{"compound": "Fr3RbBrCl3", "space_group": "#38", "system": "same cell size and shape as Fr3KBrCl3", "method": "PBEsol", "optical transition energy (median) [eV]": 9.741}
{"compound": "CaCdMo2O8", "space_group": "I-4", "method": "r2SCAN", "optical transition energy (median) [eV]": 7.561}
{"compound": "LuSc3In2F14", "space_group": "#44", "method": "r2SCAN", "optical transition energy (median) [eV]": 8.966}
{"compound": "Ca2TeSe2", "space_group": "#139", "system": "same cell size and shape as Ba2TeSe2", "method": "PBEsol", "optical transition energy (median) [eV]": 3.476}
{"compound": "ZnTe", "space_group": "P42/mnm", "system": "+4.5% shear strain between [110] and [001]", "method": "PBEsol+U", "optical transition energy (median) [eV]": 4.308, "elastic strain energy [meV/atom]": 3.353, "τ_shear [GPa]": 0.821}
{"compound": "chalcopyrite MgSiAs2", "space_group": "I-42d", "system": "-1.5% biaxial strain in the (100) plane", "method": "SCAN", "optical transition energy (median) [eV]": 4.575, "elastic strain energy [meV/atom]": 3.433, "avg. in-plane stress (+ = tension) [GPa]": -1.567}
{"compound": "AlB4N3P2", "space_group": "#160", "method": "PBEsol", "optical transition energy (median) [eV]": 7.166}
{"compound": "CaZnCdSeO6", "space_group": "#146", "system": "same cell size and shape as CaZnCdTeO6", "method": "HSE06", "optical transition energy (median) [eV]": 10.44}